Relaxed structures from a DFT study of these cases:
- an O vacancy with added S near the interface of orthorhombic Hf0.5Zr0.5O2(100) on amorphous SiO2
- an O vacancy near the interface of orthorhombic Hf0.5Zr0.5O2(100) on amorphous SiO2

They can include metastable forms and reference structures, such as a clean host or a free molecule. Learned potentials proposed many of the starting structures, and made any amorphous part.

A periodic cell (Hf25O173SSi37Zr25, charge +3, net moment 1 μB), relaxed in r2SCAN:
261
Lattice="11.3069 0 0 0.0483 11.343 0 0 0 25.8547" pbc="T T T"
O 11.169 10.277 0.036
O 2.807 6.003 0.062
O 6.727 1.09 0.162
O 4.699 7.794 0.237
O 9.293 1.904 0.31
O 0.312 6.762 0.293
O 7.148 8.818 0.284
O 2.433 10.864 0.346
O 4.84 4.168 0.438
Zr 9.088 4.134 0.943
Hf 1.041 4.948 0.922
Zr 2.427 1.854 0.956
Zr 4.598 5.937 1.238
Zr 11.309 8.596 1.167
Hf 3.639 9.532 1.347
Zr 6.853 10.733 1.268
Hf 10.474 0.616 1.427
Hf 5.897 2.814 1.357
Hf 8.214 7.419 1.386
O 8.805 10.732 1.727
O 4.257 1.588 1.805
O 10.898 3.703 1.844
O 6.539 6.24 1.841
O 1.94 8.442 1.76
O 7.685 3.346 2.437
O 0.952 1.095 2.478
O 2.02 3.433 2.454
O 9.917 7.945 2.546
O 5.367 10.139 2.485
O 3.219 5.616 2.628
O 8.865 5.64 2.583
O 6.509 1.058 2.743
O 11.058 10.238 2.682
O 4.179 7.967 2.751
O 0.702 6.17 2.921
O 7.498 8.669 3.002
O 3.04 10.728 3.038
O 9.798 1.616 3.12
O 5.295 3.996 3.054
Zr 0.265 2.869 3.621
Zr 7.041 5.132 3.641
Zr 2.411 7.335 3.616
Zr 4.67 0.585 3.677
Zr 9.274 9.714 3.709
Hf 7.971 1.844 4.015
Hf 3.43 4.103 4.003
Hf 10.296 6.326 3.998
Hf 5.683 8.602 4.024
Hf 1.249 10.913 3.998
O 3.485 2.006 4.475
O 10.336 4.262 4.516
O 5.833 6.55 4.503
O 1.26 8.813 4.483
O 8.078 11.118 4.527
O 0.514 1.306 5.059
O 7.304 3.582 5.075
O 2.762 5.838 5.112
O 9.578 8.114 5.056
O 5.066 10.372 5.086
O 1.682 3.578 5.247
O 8.474 5.849 5.221
O 6.153 1.332 5.316
O 3.954 8.107 5.321
O 10.73 10.404 5.266
O 4.666 4.268 5.738
O 0.194 6.541 5.714
O 6.965 8.842 5.725
O 2.475 11.094 5.737
O 9.172 2.03 5.772
Zr 2.32 1.827 6.3
Zr 9.115 4.103 6.288
Zr 4.581 6.362 6.297
Zr 0.078 8.645 6.263
Zr 6.85 10.932 6.289
Hf 10.39 0.654 6.608
Hf 8.131 7.43 6.586
Hf 3.666 9.703 6.644
Hf 5.863 2.918 6.667
Hf 1.366 5.151 6.653
O 6.437 6.241 7.129
O 8.692 10.854 7.149
O 4.147 1.75 7.226
O 10.961 3.988 7.179
O 1.921 8.598 7.176
O 0.845 1.142 7.633
O 9.894 7.967 7.645
O 7.632 3.454 7.736
O 3.141 5.685 7.721
O 5.43 10.267 7.75
O 8.789 5.696 7.844
O 11.053 10.222 7.828
O 4.29 8.004 7.896
O 6.538 1.188 7.955
O 2.008 3.413 7.965
O 9.788 1.743 8.44
O 5.24 3.979 8.447
O 0.756 6.293 8.357
O 7.521 8.558 8.351
O 3.082 10.844 8.415
Zr 9.181 9.776 8.828
Zr 6.948 5.245 8.922
Zr 2.509 7.452 8.88
Zr 4.767 0.684 8.979
Zr 0.19 2.902 8.958
Hf 1.23 10.857 9.142
Hf 10.207 6.41 9.166
Hf 7.944 1.954 9.325
Hf 5.713 8.742 9.316
Hf 3.425 4.092 9.373
O 5.71 6.657 9.714
O 10.323 4.365 9.829
O 1.227 8.787 9.759
O 8.179 11.261 9.909
O 3.556 2.008 10.039
O 0.652 1.234 10.167
O 9.565 8.18 10.235
O 2.725 5.878 10.313
O 10.654 10.447 10.324
O 7.315 3.718 10.419
O 8.418 5.987 10.408
O 5.055 10.512 10.441
O 3.942 8.278 10.538
O 6.2 1.489 10.606
O 1.621 3.571 10.663
O 11.277 6.553 11.044
O 6.999 8.976 10.993
O 9.171 2.194 11.138
O 4.668 4.366 11.082
O 2.27 10.87 11.105
Zr 11.209 8.733 11.346
Zr 2.221 1.571 11.543
Zr 9.046 4.289 11.514
Zr 4.496 6.46 11.469
Hf 10.102 0.488 11.697
Zr 6.877 11.024 11.675
Hf 1.191 5.253 11.874
Hf 8.201 7.541 11.873
Hf 5.938 3.069 12.075
Hf 3.737 9.811 12.111
O 6.414 6.347 12.186
O 10.888 3.944 12.509
S 2.009 8.062 12.544
O 8.587 11.121 12.595
O 0.331 1.451 12.684
O 3.589 0.691 12.914
O 2.985 5.871 12.924
O 9.875 8.171 12.899
O 11.04 10.256 12.908
O 8.804 5.788 13.01
O 6.182 1.292 13.114
O 7.474 3.795 13.223
O 4.693 7.761 13.197
O 5.407 10.355 13.213
O 1.924 3.216 13.3
Si 0.295 2.862 13.468
O 4.499 3.279 13.52
Si 6.144 7.2 13.632
O 7.347 8.226 13.596
Si 4.959 0.495 13.831
O 0.788 5.7 13.875
Si 10.354 9.26 14.039
O 2.686 9.641 14.043
Si 7.843 5.12 14.176
Si 3.19 3.394 14.421
Si 2.24 6.003 14.475
O 6.494 5.957 14.643
O 11.007 2.661 14.896
O 0.302 8.664 14.854
O 9.24 9.63 15.138
O 2.958 4.773 15.218
Si 1.869 8.83 15.225
O 2.49 7.328 15.341
O 4.866 0.661 15.438
O 2.89 2.213 15.475
O 8.729 4.945 15.496
O 0.364 0.258 15.99
Si 11.041 1.722 16.225
Si 4.148 1.787 16.414
O 9.511 7.344 16.403
O 5.045 3.149 16.529
O 9.495 1.522 16.627
Si 9.238 8.935 16.636
Si 9.431 5.762 16.73
O 1.862 9.571 16.659
O 10.834 5.006 17.029
Si 0.59 10.465 17.162
O 0.55 2.593 17.307
O 7.493 3.075 17.292
O 7.824 9.165 17.431
O 10.518 9.617 17.391
Si 6.042 3.603 17.738
O 3.718 1.358 17.91
Si 8.681 2.169 17.869
Si 11.099 3.794 18.095
O 6.111 5.182 18.106
O 8.657 5.58 18.116
O 0.943 11.23 18.536
O 8.032 0.972 18.718
O 9.738 3.104 18.681
Si 7.095 8.931 18.899
O 5.562 2.792 19.048
Si 7.343 5.822 18.993
O 5.477 9.09 19.177
O 0.732 4.311 19.268
O 7.316 7.392 19.287
Si 4.285 1.86 19.374
O 1.315 6.907 19.675
O 7.812 9.961 19.916
Si 8.454 0.072 19.99
Si 0.326 10.92 20.005
O 10.086 11.272 20.017
O 4.775 0.566 20.177
O 0.525 9.348 20.237
Si 1.138 5.428 20.323
O 3.305 2.667 20.4
O 7.455 5.059 20.404
O 3.09 8.753 20.422
Si 1.577 8.207 20.615
Si 4.702 8.818 20.597
O 2.547 5.072 21.006
O 0.987 0.458 21.142
O 5.049 4.43 21.208
O 8.019 0.869 21.303
O 5.203 7.457 21.33
Si 3.557 3.912 21.443
O 0.029 5.525 21.514
Si 4.715 0.167 21.748
Si 6.57 4.628 21.68
O 5.076 9.937 21.713
O 7.181 3.256 22.249
O 1.185 7.793 22.154
O 3.276 0.425 22.383
Si 7.25 1.664 22.439
Si 1.702 0.651 22.556
O 5.774 1.029 22.61
O 6.52 5.79 22.827
Si 0.388 6.49 22.759
Si 5.452 7.007 22.859
O 3.421 3.636 23.049
O 1.403 2.121 23.177
O 4.047 6.563 23.548
O 1.521 5.829 23.723
O 10.389 6.747 23.665
O 1.237 10.91 23.671
O 8.12 1.441 23.796
O 6.026 8.218 23.798
Si 2.525 2.834 24.134
Si 2.711 6.656 24.435
O 2.286 8.227 24.816
O 3.323 1.728 24.997
Si 7.926 1.929 25.287
Si 10.16 6.448 25.252
Si 5.749 8.729 25.285
Si 1.124 11.098 25.252
O 1.877 3.568 25.504
O 10.648 4.783 25.517
O 7.413 3.427 25.659
O 5.158 10.186 25.719
O 0.6 1.224 25.801
O 8.617 5.915 25.818
O 9.668 8.005 25.848

A periodic cell (Hf25O173SSi37Zr25, charge +3, net moment 1 μB), relaxed in r2SCAN:
261
Lattice="11.3069 0 0 0.0483 11.343 0 0 0 25.8547" pbc="T T T"
O 11.167 10.287 0.039
O 2.809 6.01 0.063
O 6.732 1.098 0.151
O 4.703 7.803 0.24
O 9.3 1.904 0.287
O 0.313 6.769 0.286
O 7.153 8.828 0.28
O 2.435 10.87 0.342
O 4.854 4.177 0.417
Zr 9.092 4.139 0.93
Hf 1.044 4.955 0.91
Zr 2.434 1.862 0.953
Zr 4.609 5.938 1.228
Zr 11.316 8.604 1.163
Hf 5.907 2.822 1.341
Hf 3.647 9.544 1.345
Zr 6.862 10.744 1.26
Hf 10.479 0.628 1.421
Hf 8.222 7.433 1.384
O 8.813 10.743 1.723
O 4.268 1.602 1.794
O 10.902 3.712 1.833
O 6.545 6.256 1.834
O 1.948 8.451 1.752
O 7.693 3.357 2.421
O 2.027 3.451 2.441
O 0.96 1.11 2.47
O 9.927 7.956 2.542
O 5.379 10.151 2.477
O 3.233 5.633 2.62
O 8.872 5.654 2.58
O 6.52 1.07 2.732
O 11.068 10.251 2.679
O 4.182 7.989 2.76
O 0.712 6.182 2.912
O 5.305 4.017 3.033
O 7.511 8.683 2.998
O 3.05 10.749 3.024
O 9.807 1.633 3.109
Zr 0.275 2.887 3.611
Zr 7.051 5.15 3.63
Zr 2.416 7.346 3.609
Zr 4.683 0.598 3.668
Zr 9.288 9.726 3.706
Hf 7.981 1.86 4.002
Hf 3.443 4.121 3.991
Hf 10.307 6.34 3.992
Hf 5.697 8.617 4.022
Hf 1.262 10.931 3.99
O 3.497 2.027 4.457
O 10.35 4.28 4.507
O 5.854 6.565 4.499
O 1.284 8.834 4.478
O 8.1 11.137 4.52
O 0.526 1.326 5.045
O 7.32 3.602 5.061
O 2.78 5.856 5.103
O 9.596 8.129 5.051
O 5.083 10.386 5.07
O 1.695 3.601 5.234
O 8.491 5.867 5.225
O 6.17 1.35 5.299
O 3.984 8.118 5.339
O 10.749 10.42 5.264
O 4.69 4.293 5.716
O 0.217 6.566 5.7
O 6.991 8.858 5.721
O 2.498 11.119 5.718
O 9.185 2.053 5.757
Zr 2.333 1.85 6.279
Zr 9.134 4.126 6.286
Zr 4.603 6.374 6.298
Zr 0.102 8.664 6.259
Zr 6.869 10.945 6.279
Hf 10.391 0.674 6.596
Hf 5.896 2.947 6.64
Hf 1.391 5.179 6.644
Hf 8.158 7.448 6.585
Hf 3.678 9.721 6.639
O 6.458 6.278 7.135
O 4.173 1.787 7.189
O 10.979 4.026 7.17
O 1.933 8.629 7.177
O 8.704 10.871 7.154
O 0.851 1.174 7.61
O 9.918 7.995 7.645
O 7.658 3.48 7.72
O 3.16 5.708 7.705
O 5.447 10.278 7.719
O 11.058 10.25 7.832
O 6.561 1.214 7.929
O 2.032 3.44 7.945
O 8.823 5.728 7.861
O 4.286 8.03 7.934
O 0.776 6.333 8.347
O 9.8 1.789 8.416
O 5.277 4.014 8.415
O 7.544 8.572 8.362
O 3.095 10.898 8.374
Zr 9.214 9.786 8.843
Zr 4.781 0.725 8.915
Zr 0.212 2.948 8.936
Zr 6.976 5.27 8.929
Zr 2.506 7.473 8.906
Hf 1.237 10.92 9.11
Hf 10.237 6.47 9.192
Hf 7.963 1.964 9.309
Hf 3.472 4.131 9.349
Hf 5.747 8.708 9.304
O 5.753 6.668 9.744
O 1.293 8.864 9.787
O 10.426 4.443 9.872
O 8.188 11.265 9.905
O 3.59 2.042 9.986
O 0.64 1.299 10.144
O 9.601 8.208 10.245
O 2.777 5.894 10.289
O 7.354 3.725 10.399
O 8.469 5.997 10.42
O 5.08 10.521 10.353
O 10.688 10.486 10.351
O 6.218 1.499 10.598
O 1.667 3.59 10.625
O 3.961 8.264 10.621
O 0.141 6.697 11.049
O 6.996 8.983 11.023
O 2.296 11.011 10.993
O 9.205 2.198 11.102
O 4.713 4.345 11.066
Zr 11.277 8.797 11.399
Zr 2.233 1.678 11.492
Zr 9.08 4.284 11.506
Zr 4.495 6.425 11.576
Hf 10.122 0.513 11.722
Zr 6.904 11.032 11.662
Hf 1.205 5.249 11.852
Hf 8.183 7.53 11.885
Hf 3.759 9.965 11.859
Hf 5.981 3.066 12.077
O 6.452 6.263 12.214
O 10.915 3.923 12.497
O 8.581 11.165 12.604
O 0.368 1.448 12.678
O 2.956 5.756 12.834
S 2.085 8.47 12.831
O 3.564 0.708 12.874
O 9.844 8.199 12.873
O 8.872 5.756 13.009
O 11.001 10.282 12.995
O 6.166 1.254 13.1
O 5.327 10.323 13.148
O 7.59 3.716 13.211
O 1.957 3.207 13.275
O 4.689 7.445 13.449
Si 0.334 2.858 13.462
O 4.546 3.268 13.514
O 7.336 8.128 13.637
Si 6.198 7.025 13.722
Si 4.921 0.472 13.798
O 0.797 5.719 13.825
Si 10.265 9.251 14.059
O 2.338 9.547 14.113
Si 7.983 5.021 14.189
Si 3.225 3.414 14.397
Si 2.275 6.009 14.379
O 6.634 5.797 14.703
O 11.049 2.66 14.889
O 0.122 8.543 14.935
O 9.133 9.629 15.135
O 2.989 4.797 15.174
O 4.82 0.621 15.407
O 2.397 7.261 15.402
Si 1.655 8.687 15.396
O 2.897 2.235 15.452
O 8.898 4.868 15.493
O 0.35 0.245 16.007
Si 11.063 1.733 16.22
Si 4.137 1.768 16.392
O 9.433 7.34 16.437
O 5.066 3.105 16.514
O 9.511 1.552 16.601
Si 9.125 8.932 16.631
Si 9.456 5.752 16.757
O 1.689 9.485 16.782
O 10.88 5.067 17.122
Si 0.456 10.477 17.212
O 0.57 2.611 17.297
O 7.502 3.058 17.307
O 7.7 9.158 17.396
O 10.366 9.662 17.41
Si 6.042 3.568 17.735
O 3.697 1.347 17.891
Si 8.707 2.163 17.865
Si 11.128 3.795 18.119
O 6.084 5.146 18.111
O 8.625 5.535 18.103
O 0.789 11.283 18.561
O 8.098 0.929 18.69
O 9.762 3.095 18.682
Si 7.024 8.912 18.881
O 5.559 2.749 19.04
Si 7.318 5.8 18.982
O 5.416 9.069 19.176
O 0.763 4.261 19.312
O 7.277 7.374 19.252
Si 4.262 1.844 19.361
O 1.302 6.888 19.678
O 7.752 9.942 19.889
Si 8.408 0.042 19.998
Si 0.266 10.908 20.052
O 4.731 0.547 20.173
O 0.521 9.336 20.2
O 10.023 11.198 20.185
Si 1.145 5.412 20.34
O 3.296 2.671 20.386
O 7.451 5.06 20.405
O 3.067 8.745 20.449
Si 1.557 8.194 20.612
Si 4.676 8.813 20.613
O 2.559 5.084 21.024
O 0.97 0.452 21.152
O 5.051 4.422 21.195
O 7.9 0.875 21.259
O 5.194 7.455 21.337
Si 3.561 3.908 21.436
O 0.03 5.509 21.525
Si 4.689 0.165 21.75
Si 6.566 4.631 21.681
O 5.066 9.938 21.719
O 1.151 7.798 22.15
O 7.171 3.264 22.265
O 3.251 0.409 22.388
Si 7.204 1.67 22.437
Si 1.683 0.651 22.564
O 5.721 1.054 22.62
O 6.513 5.79 22.829
Si 0.376 6.489 22.761
Si 5.449 7.009 22.865
O 3.426 3.626 23.041
O 1.395 2.125 23.178
O 4.044 6.568 23.554
O 1.516 5.841 23.726
O 10.375 6.748 23.661
O 1.217 10.91 23.675
O 8.1 1.425 23.775
O 6.028 8.22 23.799
Si 2.526 2.834 24.128
Si 2.707 6.665 24.438
O 2.286 8.238 24.818
O 3.323 1.728 24.991
Si 10.159 6.456 25.249
Si 7.931 1.93 25.267
Si 5.752 8.736 25.285
Si 1.123 11.105 25.255
O 1.883 3.574 25.496
O 10.65 4.79 25.506
O 7.424 3.43 25.638
O 5.161 10.194 25.713
O 0.605 1.233 25.799
O 8.619 5.924 25.818
O 9.672 8.015 25.845

A periodic cell (Hf25O173SSi37Zr25, charge +4), relaxed in r2SCAN:
261
Lattice="11.3069 0 0 0.0483 11.343 0 0 0 25.8547" pbc="T T T"
O 6.722 1.084 0.137
O 2.845 6.015 0.112
O 11.178 10.291 0.054
O 4.916 7.689 0.245
O 9.296 1.881 0.26
O 0.33 6.779 0.301
O 7.255 8.847 0.258
O 2.456 10.949 0.337
O 4.869 4.142 0.381
Zr 9.101 4.11 0.92
Hf 1.074 4.979 0.942
Zr 2.408 1.854 0.96
Hf 3.589 9.365 1.108
Zr 11.309 8.613 1.173
Zr 6.842 10.717 1.237
Hf 5.914 2.787 1.319
Zr 4.647 5.868 1.262
Hf 10.46 0.622 1.419
Hf 8.231 7.408 1.387
O 8.802 10.742 1.737
O 4.252 1.608 1.766
O 10.913 3.692 1.817
O 6.59 6.212 1.844
O 1.88 8.463 1.869
O 7.686 3.335 2.408
O 2.028 3.426 2.435
O 5.34 10.103 2.397
O 0.943 1.1 2.459
O 9.923 7.938 2.542
O 3.204 5.606 2.627
O 8.897 5.62 2.579
O 6.494 1.043 2.719
O 4.17 7.943 2.689
O 11.053 10.241 2.687
O 0.709 6.144 2.922
O 5.293 4.045 2.988
O 7.501 8.664 2.983
O 3.026 10.729 2.99
O 9.796 1.633 3.102
Zr 4.622 0.534 3.6
Zr 0.265 2.867 3.601
Zr 7.062 5.133 3.62
Zr 2.429 7.338 3.608
Zr 9.278 9.71 3.698
Hf 7.958 1.835 3.985
Hf 3.441 4.1 3.984
Hf 10.312 6.319 3.99
Hf 5.671 8.604 3.961
Hf 1.274 10.899 3.966
O 3.497 2.006 4.44
O 10.348 4.26 4.51
O 5.84 6.549 4.478
O 1.285 8.816 4.513
O 8.101 11.123 4.51
O 0.528 1.301 5.035
O 7.318 3.579 5.048
O 9.596 8.107 5.049
O 5.083 10.358 5.027
O 2.778 5.831 5.112
O 1.689 3.583 5.228
O 8.482 5.847 5.22
O 6.177 1.33 5.298
O 3.965 8.1 5.306
O 10.733 10.399 5.268
O 9.183 2.035 5.749
O 4.702 4.28 5.703
O 0.211 6.546 5.712
O 6.985 8.834 5.692
O 2.505 11.104 5.708
Zr 6.869 10.921 6.244
Zr 2.33 1.83 6.251
Zr 9.137 4.103 6.271
Zr 4.605 6.357 6.268
Zr 0.098 8.648 6.25
Hf 10.391 0.658 6.577
Hf 5.908 2.928 6.613
Hf 1.395 5.162 6.634
Hf 8.157 7.437 6.558
Hf 3.678 9.704 6.616
O 6.45 6.277 7.136
O 4.176 1.785 7.166
O 10.977 4.016 7.169
O 1.925 8.632 7.209
O 8.703 10.852 7.151
O 0.853 1.156 7.606
O 9.91 7.981 7.647
O 7.657 3.472 7.714
O 3.165 5.696 7.704
O 5.442 10.266 7.673
O 11.062 10.231 7.837
O 6.573 1.201 7.92
O 2.034 3.427 7.936
O 8.817 5.714 7.852
O 4.285 8.022 7.932
O 9.802 1.78 8.41
O 5.281 3.999 8.418
O 0.777 6.325 8.358
O 7.552 8.563 8.353
O 3.104 10.889 8.368
Zr 9.228 9.781 8.829
Zr 4.787 0.735 8.862
Zr 0.209 2.938 8.917
Zr 6.97 5.258 8.912
Zr 2.505 7.455 8.896
Hf 1.242 10.909 9.095
Hf 10.223 6.451 9.172
Hf 7.967 1.96 9.295
Hf 3.472 4.128 9.326
Hf 5.774 8.684 9.263
O 5.74 6.661 9.752
O 10.42 4.433 9.867
O 1.337 8.847 9.864
O 8.223 11.264 9.904
O 3.603 2.037 9.969
O 0.63 1.285 10.146
O 2.778 5.879 10.29
O 9.62 8.201 10.255
O 5.177 10.521 10.266
O 7.355 3.721 10.397
O 8.46 5.996 10.414
O 10.714 10.451 10.36
O 6.237 1.489 10.598
O 1.663 3.585 10.605
O 3.938 8.264 10.671
O 7.008 8.977 11.015
O 2.319 11.023 10.962
O 9.204 2.18 11.102
O 4.69 4.341 11.09
O 0.123 6.68 11.069
Zr 11.267 8.748 11.402
Zr 2.246 1.694 11.466
Zr 9.078 4.276 11.502
Zr 4.49 6.407 11.576
Zr 6.971 11.032 11.649
Hf 10.171 0.523 11.695
Hf 3.862 10.039 11.718
Hf 1.186 5.235 11.841
Hf 8.167 7.518 11.886
Hf 5.997 3.05 12.065
O 6.435 6.262 12.226
O 10.917 3.887 12.471
O 8.654 11.121 12.594
O 0.408 1.429 12.688
O 3.587 0.7 12.84
O 2.825 5.996 12.834
O 9.826 8.191 12.879
O 8.868 5.746 13.005
O 11.054 10.232 13.004
O 6.198 1.238 13.099
S 2.216 8.748 13.094
O 5.342 10.318 13.102
O 1.985 3.235 13.235
O 7.594 3.706 13.205
Si 0.362 2.855 13.452
O 4.568 3.259 13.507
O 4.671 7.419 13.476
O 7.321 8.123 13.639
Si 6.19 7.016 13.743
Si 4.939 0.46 13.781
O 0.728 5.649 13.85
Si 10.22 9.251 14.061
Si 7.987 5.007 14.192
Si 3.246 3.407 14.38
Si 2.18 5.998 14.42
O 2.348 9.544 14.472
O 6.638 5.783 14.709
O 11.119 2.672 14.889
O 0.049 8.534 14.972
O 3.021 4.814 15.113
O 9.065 9.632 15.107
O 4.798 0.593 15.385
O 2.898 2.238 15.432
O 8.903 4.856 15.494
O 2.242 7.198 15.516
Si 1.496 8.612 15.636
O 0.344 0.242 16.031
Si 11.108 1.764 16.232
Si 4.121 1.737 16.385
O 9.364 7.347 16.438
O 5.079 3.048 16.522
O 9.547 1.613 16.575
Si 9.002 8.934 16.607
Si 9.431 5.755 16.765
O 1.474 9.423 17.005
O 10.872 5.111 17.145
O 0.609 2.672 17.291
O 7.56 9.132 17.337
Si 0.276 10.527 17.286
O 7.506 2.979 17.378
O 10.182 9.719 17.418
Si 6.038 3.486 17.77
O 3.646 1.313 17.873
Si 8.768 2.139 17.89
Si 11.146 3.832 18.135
O 6.057 5.062 18.144
O 8.587 5.508 18.094
O 0.416 0.129 18.574
O 8.298 0.838 18.696
O 9.795 3.106 18.696
Si 6.951 8.884 18.853
O 5.537 2.642 19.049
Si 7.284 5.763 18.983
O 7.206 7.342 19.198
O 5.362 9.064 19.194
O 0.755 4.297 19.348
Si 4.199 1.796 19.36
O 1.283 6.91 19.666
O 7.734 9.888 19.842
O 0.612 9.406 19.948
Si 8.456 11.31 20.043
Si 0.191 10.943 20.088
O 4.606 0.489 20.186
O 3.252 2.668 20.367
O 7.458 5.069 20.424
Si 1.192 5.446 20.359
O 3.063 8.728 20.512
O 9.967 11.053 20.49
Si 1.525 8.249 20.551
Si 4.667 8.803 20.653
O 2.661 5.147 20.932
O 0.99 0.447 21.143
O 7.761 0.843 21.205
O 5.088 4.323 21.185
Si 3.565 3.914 21.395
O 5.213 7.442 21.353
O 0.179 5.523 21.628
Si 6.58 4.6 21.693
Si 4.654 0.151 21.773
O 5.075 9.932 21.755
O 0.95 7.993 22.054
O 7.223 3.249 22.275
Si 7.167 1.654 22.425
O 3.231 0.382 22.456
Si 1.663 0.636 22.576
O 5.66 1.101 22.612
O 6.48 5.74 22.85
Si 0.398 6.644 22.775
Si 5.482 7.012 22.886
O 3.349 3.69 23.002
O 1.379 2.111 23.191
O 4.085 6.709 23.648
O 10.356 6.759 23.653
O 1.168 10.903 23.675
O 8.073 1.368 23.753
O 1.58 6.257 23.805
O 6.188 8.197 23.764
Si 2.501 2.874 24.101
Si 2.798 6.952 24.607
O 3.355 1.807 24.977
Si 7.925 1.904 25.239
Si 10.176 6.443 25.232
O 2.614 8.461 25.193
Si 5.873 8.685 25.246
Si 1.12 11.112 25.252
O 1.858 3.601 25.472
O 10.684 4.798 25.509
O 7.434 3.409 25.617
O 5.201 10.116 25.628
O 0.596 1.244 25.787
O 8.642 5.901 25.814
O 9.688 7.991 25.845
